Computed values

Within transition-state theory on ωB97M-V//r²SCAN+rVV10, the reaction OH* + PhCOOH → C7H5O2* + H2O (PhCOOH = benzoic acid) on amorphous SiO2 with 4.1 OH/nm² (1.45 nm² cell, gas at 10 Pa) (remark: not checked against measurements; one patch of a glass that a learned potential made; the slab has a lower form; with estimated vibrations) is found to have an activation energy from the local Arrhenius slope for gaseous product desorption at 250 °C of 0.53 eV and a log10 k_des (k_des in s⁻¹) for the gaseous product at 250 °C of 10.2.